{"formula": "Ir3Na3SeS5", "sg": "Cm, monoclinic", "xc": "DFT (LDA)", "remark": "doubtful: it includes the strain energy of another functional's geometry", "energy of mixing from NaIrS2 and NaIrSe2 in the R-3m structure [meV/atom]": 5.705}